DFT results

low-density a-InGaZnO4 (ρ = 4.75 g/cm³), Ga atom (bonded to 4 O at 1.83 to 1.88 Å), pristine structure from quench run 1 by DFT-r2SCAN (remark: such values missed their lab check; a learned potential made the glass) => ⁷¹Ga NMR quadrupolar coupling parameter C_Q -13.3 MHz, EFG tensor asymmetry 0.32